DFT results

- Fe4MnZr [F-43m]: r²SCAN largest atomic moment 3.71 μB, magnetisation 1.70 T, size of the spin polarisation at Fermi level 60 %, lead of parallel spins over the best other order 130.1 meV per magnetic atom